compound & symmetry & system & method & remark & theoretical band gap E_g [eV] \\
\hline
orthorhombic CaZnO2 & Cmcm, orthorhombic & - & DD-RSH-CAM & - & 5.17 \\
Ag2H6N2IBr & Pm & - & optB88-vdW & - & 2.17 \\
Gd2BiO2 & I4/mmm & - & LDA & - & 0.00 \\
Ti2NiAu & P4mm & +2.4% biaxial strain in the (100) plane & HSEsol & - & 0.00 \\
trigonal Cr3Co4Ge2 & P-3m1, trigonal & - & HSE06 & doubtful: the cell isn't fully relaxed & 0.00 \\
monoclinic PdSnSeS2 & C2/m, monoclinic & - & HSE06 & - & 1.81 \\
monoclinic FrBrCl & C2/m, monoclinic & at 4 GPa & AK13 & - & 2.60 \\
monoclinic Pt3Ni2 & C2/m, monoclinic & - & HISS & - & 0.00 \\
tetragonal Sc2CrN3 & I4/mmm, tetragonal & on the lattice of Sc2TiN3 & HSE06 & doubtful & 0.70 \\
tetragonal LaPbO2Br & I4mm, tetragonal & +2% biaxial strain in the (001) plane & r2SCAN & - & 3.23 \\
K4Cu4SeS3 & Imm2 & +2.4% biaxial strain in the (010) plane & HSE06 & - & 1.45 \\
orthorhombic LaTi2Rh2 & Fmmm, orthorhombic & - & optB88-vdW & - & 0.00 \\